Computed values

compound	case	theory	remark	result
bare A face of GaAs(111) reconstructed with 2×2 periodicity	reaction Zn(CH3)2(g) → ZnCH3* + CH3* (dissociative adsorption; ZnCH3 goes to the As atom and CH3 to the Ga atom) at two bonded surface atoms (bare Ga and bare As), 1.66 nm² supercell	r²SCAN+rVV10	this method missed its lab check on barriers; a lower path may exist	surface reaction barrier from the adsorbed reactant, E_act 0.12 eV; TS energy vs. separated reactants -0.37 eV; reverse reaction barrier 1.34 eV; overall energy barrier (largest rise from any state to a later one) 0.12 eV
clean (110) face of InSb	reaction GaCl3(g) → GaCl2* + Cl* (dissociative adsorption; GaCl2 goes to the Sb atom and Cl to the In atom) at two bonded surface atoms (bare In and bare Sb), 1.80 nm² supercell	HSE06-D3(BJ)//r²SCAN+rVV10	r2SCAN+rVV10 missed its lab check on barriers	surface reaction barrier from the adsorbed reactant, E_act 0.84 eV; TS energy vs. separated reactants -1.42 eV; reverse reaction barrier 0.44 eV
hydroxylated bixbyite Y₂O₃(111) with 3.1 bridging OH/nm²	reaction O-Y(C5H5)2* + H2O → O-Y(C5H5)(OH)* + CpH (co-reactant's ligand exchange; following O-H* + YCp3 → O-Y(C5H5)2* + CpH; the grafted Y is bonded to one O and one OH of the surface), 1.94 nm² supercell	r²SCAN+rVV10	this method missed its lab check on barriers; the barrier may be largely the molecule's release from another site	surface reaction barrier from the adsorbed reactant, E_act 1.19 eV; TS energy vs. separated reactants 0.06 eV; reverse activation energy from the adsorbed products 0.46 eV; max(Ej − Ei) over all states i and later states j of the reaction path, including the desorbed state 1.32 eV
amorphous Si3N4 with 4.3 NH2 and 4.3 NH per nm²	etch step (*N)2(*NH)SiF + HF(g) + HF(g) → (*N)2SiF2 + *NH2 + HF(g) (HF breaking the Si-N back bond (to *NH), with a second HF as the proton's relay), at the Si that starts bonded to F at 1.61, N at 1.70, N at 1.78 and N at 1.82 Å, whose 1.70 Å bond breaks, 1.16 nm² cell	HSE06-D3(BJ)//r²SCAN+rVV10	r2SCAN+rVV10 missed its lab check on barriers; a higher saddle may lie on the way; a proton is already shared or passed in the adsorbed state; its edge-sharing tetrahedra may be unusually reactive; one patch of a glass that a learned potential made; one site of one small amorphous model; the path runs on past a lower adduct; the saddle covers only a later part of the step; the surface is metastable, as it has a lower form	E(TS) − E(adsorbed reactants) 2.43 eV; max(E_later − E_earlier) over all pairs of states on the reaction pathway, desorption included 2.96 eV
α-cristobalite SiO₂(101) with single silanols (one OH per surface Si) at 4.9 per nm²	reaction O-Ga(NMe2)2* + H → O-Ga(NMe2)(NMeCH2)* + H2 (hydrogen abstraction by a radical; following O-H* + Ga(NMe2)3 → O-Ga(NMe2)2* + HNMe2; the grafted Ga is bonded to one O and one OH of the surface), 1.63 nm² supercell	r²SCAN+rVV10	not checked against measurements	surface reaction barrier from the adsorbed reactant, E_act 0.02 eV; TS energy vs. separated reactants -0.06 eV; reverse activation energy from the adsorbed products 0.54 eV
Cl-terminated Si₀.₅Ge₀.₅(100)-(2×1) surface with one Cl per dimer atom	etch step (*Ge)SiCl3 + Cl(g) → *Ge• + SiCl4(g) (Cl• breaking the last Si-Ge back bond, from the Si side; once the site has reacted with 2 Cl2), at a site where one Si atom starts bonded to Cl at 2.07, Cl at 2.07, Cl at 2.09, Cl at 2.68, Ge at 2.55 Å, 1.22 nm² cell	HSE06-D3(BJ)//r²SCAN+rVV10 with a ωB97M-V cluster correction	r2SCAN+rVV10 missed its lab check on barriers; includes the strain of a crowded layer; one random arrangement of the alloy; semilocal DFT tends to lower or remove radicals' barriers	forward activation barrier starting from the adsorbed reactant 0.72 eV
otherwise hydrogen-covered 4H-SiC(000-1)	reaction PH3(g) → PH2* + H* (dissociative adsorption) at two neighbouring top atoms (bare C and bare C), 0.98 nm² supercell	r²SCAN+rVV10	this method missed its lab check on barriers; a spin crossing wasn't calculated	surface reaction barrier from the adsorbed reactant, E_act 0.03 eV; TS energy vs. separated reactants -1.58 eV; reverse reaction barrier 2.32 eV
chlorinated rutile TiO2(110), with 2.6 terminal Cl and 2.6 bridging Cl per nm²	etch step *TiCl2 + HCl(g) → *TiCl2-Cl + H (on 1 O), where Cl is shared with Ti (HCl splitting its H-Cl bond), at a site where one Ti atom starts bonded to O at 1.83, O at 1.84, O at 1.96, O at 2.01, Cl at 2.47, Cl at 2.50 Å, 1.15 nm² cell	ωB97M-V//r²SCAN+rVV10	not checked against measurements; a higher saddle may lie on the way; includes the strain of a crowded layer; sensitive to the slab's thickness; the saddle covers only a later part of the step	forward activation barrier starting from the adsorbed reactant 1.35 eV; ETS relative to the separated reactants 0.78 eV; overall barrier (largest rise from any state to a later one) 1.35 eV
AlSb (110) surface, otherwise clean	reaction C2H5* → H* + C2H4(g) (β-hydride elimination; the group's β H atom goes to a surface Sb atom that is bonded to its site) at two bonded surface atoms (Al-C2H5 and bare Sb), 1.61 nm² supercell	HSE06-D3(BJ)//r²SCAN+rVV10	not checked against measurements	activation barrier 1.85 eV; reverse activation energy from the adsorbed products 0.45 eV; max(Ej − Ei) over all states i and later states j of the reaction path, including the desorbed state 2.19 eV
H/Ge(111) at a coverage of one H on every top-layer Ge atom	etch step (*Ge)SiH3 + HF(g) + H2O(g) → *GeH + H2O(g) + SiH3F(g) (HF breaking the last Si-Ge back bond, with H2O as the proton's relay), cell area 1.25 nm²	RPBE//r²SCAN+rVV10	r2SCAN+rVV10 missed its lab check on barriers	E(TS) − E(adsorbed reactants) 1.13 eV; ETS (relative to separated reactants) 0.92 eV; reverse activation energy relative to the adsorbed products 1.67 eV
mono-Cl-terminated Si(100)-(2×1) (one Cl bonded to each dimer atom)	etch step (*Si)SiCl3 + Br(g) → *Si• + SiBrCl3(g) (Br• breaking the last Si-Si back bond; once the site has reacted with 2 Cl2), 1.18 nm² supercell	r²SCAN+rVV10	this method missed its lab check on barriers; a lower path may exist; includes the strain of a crowded layer; semilocal DFT tends to lower or remove radicals' barriers	forward activation barrier starting from the adsorbed reactant 0.56 eV
AlN(10-10), with one NH2 on each top Al and one H on each top N	reaction N-H* + ZrCl4 → N-ZrCl3* + HCl (first ligand exchange), 0.93 nm² cell	r²SCAN+rVV10	this method missed its lab check on barriers; other bonds change too	E_act, referenced to an intermediate 0.54 eV; energy of the transition state with respect to the infinitely separated reactants -1.58 eV; reverse activation energy relative to the adsorbed products 0.63 eV; overall barrier Eb (biggest climb from any state to a downstream state, up to and including desorption) 1.70 eV
chlorine-terminated Ge(001)-2×1 surface	reaction Si2H6(g) + Cl* → SiH3* + SiH3Cl(g) (exchange with a surface group; the two bonds swap partners) at a surface Sn atom next to Ge, 2.56 nm² supercell	RPBE//r²SCAN+rVV10	not checked against measurements	surface reaction barrier from the adsorbed reactant, E_act 2.11 eV; TS energy vs. separated reactants 2.71 eV; reverse activation energy from the adsorbed products 2.31 eV; max(Ej − Ei) over all states i and later states j of the reaction path, including the desorbed state 2.71 eV
(110) surface of CuCl	ligand transfer Cl* + Zn(CH3)2 → CH3* + ZnCl(CH3), which hands CH3 to a top Cu atom (originally bonded to 3 Cl), 1.60 nm² supercell	RPBE//r²SCAN+rVV10	r2SCAN+rVV10 missed its lab check on barriers; a lower path may exist; the whole slab distorted, so it may not be the real surface	forward activation barrier starting from the adsorbed reactant 0.45 eV; ETS relative to the separated reactants 0.87 eV; reverse activation energy from the adsorbed products 0.45 eV
NH₂/OH/NH-terminated a-Si₂N₂O (1.7, 3.4 and 3.4 groups/nm², respectively)	etch step (*N)(*O)2Si(OH) + H2O(g) + H2O(g) → (*O)2Si(OH)2 + *NH + H2O(g) (H2O breaking the Si-N back bond, with a second H2O as the proton's relay), surface Si with pre-reaction bonds to O of 1.62, 1.63 and 1.63 Å and to N of 1.71 Å, of which the 1.71 Å one breaks, lateral cell area 1.18 nm²	RPBE//r²SCAN+rVV10	r2SCAN+rVV10 missed its lab check on barriers; a higher saddle may lie on the way; a lower path may exist; its edge-sharing tetrahedra may be unusually reactive; one patch of a glass that a learned potential made; one site of one small amorphous model; the surface is metastable, as it has a lower form	E(TS) − E(adsorbed reactants) 1.93 eV; ETS (relative to separated reactants) 1.42 eV; reverse activation energy relative to the adsorbed products 1.35 eV
clean InP(110)	reaction Si2H6(g) → SiH3* + SiH3* (dissociative adsorption; SiH3 goes to the In atom and SiH3 to the P atom) at two top atoms that face each other across a trough (bare In and bare P), 1.47 nm² cell	rev-vdW-DF2//r²SCAN+rVV10	r2SCAN+rVV10 missed its lab check on barriers	E(TS) − E(adsorbed reactants) 0.83 eV; energy of the transition state with respect to the infinitely separated reactants 0.25 eV; reverse barrier height 0.84 eV; overall energy barrier (largest rise from any state to a subsequent one) 0.83 eV